First-principles data

When Bi_3 on bare Si(100)-p(2×2) featuring buckled surface dimers, no passivation (unreacted on the surface) is calculated with PBEsol (remark: the same calculation in r2SCAN+rVV10 missed its lab check), the energy of the heaped or upright form relative to the flat-lying form is 1.16 eV.
We ran rev-vdW-DF2 on a 4-atom rhenium cluster on the bare (0001) face of β-Si₃N₄ (unreacted on the surface) (remark: the same calculation in r2SCAN+rVV10 missed its lab check; the surface is metastable, as it has a lower form; the flat form isn't level) and found that its energy of the heaped or upright form relative to the flat-lying form is -1.23 eV.
When 5-atom rhenium cluster on the (111) surface of iridium (unreacted on the surface) is calculated with RPBE (remark: the same calculation in r2SCAN+rVV10 missed its lab check), the energy of the heaped or upright form relative to the flat-lying form is 0.28 eV.
When 4-atom magnesium nucleus on α-cristobalite SiO₂(101) bearing 4.9 single (non-geminal) silanols per nm² (unreacted on the surface) is calculated with rev-vdW-DF2 (remark: the same calculation in r2SCAN+rVV10 missed its lab check; may include a change of the surface itself), the energy of the heaped or upright form relative to the flat-lying form is -0.52 eV.
When Pt_3/(2×1)-O/W(110) (θ_O = 0.5 ML, O at 3-fold hollow sites) (unreacted on the surface) is calculated with PBEsol (remark: the same calculation in r2SCAN+rVV10 missed its lab check; rests on an intact structure that is metastable against reacting with the surface), the energy of the heaped or upright form relative to the flat-lying form is 1.99 eV.
We ran PBEsol on a 3-atom Zn cluster on the bare GaAs(110) surface (unreacted on the surface) (remark: the same calculation in r2SCAN+rVV10 missed its lab check; may include a change of the surface itself) and found that its energy of the heaped or upright form relative to the flat-lying form is 0.58 eV.